Computed values

Compound & Symmetry & Theory & Average Bader volume of Mg [Å³] & Average Bader volume of Hf [Å³] & Average Bader volume of Cu [Å³] \\
\hline
Cu$_6$Hf$_2$Mg & P6/mmm & r2SCAN & 5.8 & 14.2 & 16.4 \\